Within vdW-DF2, bulk Janus 3R-MoSSe (+3% uniaxial strain along [11-20]) is found to have an E_strain of 7.633 meV/atom and a uniaxial stress (tension positive) of 3.603 GPa. Within PET-OMAD-S (machine-learned potential), HfZrTi2O8 (Cm) (-3% uniaxial strain along [010]) is found to have an E_strain of 7.707 meV/atom and a uniaxial stress (tension positive) of -6.152 GPa. Within GFN1-xTB (tight binding), zinc-blende GaN (F-43m) (+3% biaxial strain in the (110) plane, other dimensions held) is found to have an E_strain of 15.82 meV/atom and a mean biaxial stress (tension positive) of 6.085 GPa. MgZn3O4 (P3m1) (-1% biaxial strain in the (0001) plane) was studied in PET-MAD-S 1.6 (machine-learned potential), where its E_strain equals 1.645 meV/atom and its mean biaxial stress (tension positive) equals -2.254 GPa. Within DFT (PBEsol), Si2GeSn (P-4m2) (+1% biaxial strain in the (110) plane, other dimensions held) is found to have an E_strain of 2.241 meV/atom and a mean biaxial stress (tension positive) of 1.563 GPa. rhombohedral antimony (R-3m) (-0.75% biaxial strain in the (10-10) plane) was studied in PET-OMat-S (machine-learned potential), where its E_strain equals 0.532 meV/atom and its mean biaxial stress (tension positive) equals -0.368 GPa. calcite-type InBO3 (R-3c) (-1% biaxial strain in the (0001) plane) was studied in DFT (PBE), where its E_strain equals 2.029 meV/atom and its mean biaxial stress (tension positive) equals -2.985 GPa. Within MACE-MPA-0 (machine-learned potential), InBAlN3 (P2_1) (-3.6% uniaxial strain along [010], other dimensions held) is found to have an E_strain of 12.12 meV/atom and a uniaxial stress (tension positive) of -11.22 GPa. A nanosheet of GeSb2S4 (-2.4% uniaxial strain in its plane, at right angles to a shortest lattice vector) was studied in rev-vdW-DF2, where its E_strain equals 3.126 meV/atom and its in-plane uniaxial stress (+ tensile, − compressive) equals -2.186 N/m. cubic SrSnO3 (Pm-3m) (+1% uniaxial strain along [001]) was studied in rev-vdW-DF2, where its E_strain equals 1.003 meV/atom and its uniaxial stress (tension positive) equals 2.266 GPa. Within revPBE+D3, ordered Ga0.5Al0.5N (R-3m) (+2% biaxial strain in the (0001) plane, other dimensions held) is found to have an E_strain of 14.07 meV/atom and a mean biaxial stress (tension positive) of 11.77 GPa. Within MACE-MPA-0 (machine-learned potential), InAl2P3 (Pmm2) (-1.2% biaxial strain in the (010) plane) is found to have an E_strain of 3.442 meV/atom and a mean biaxial stress (tension positive) of -2.042 GPa.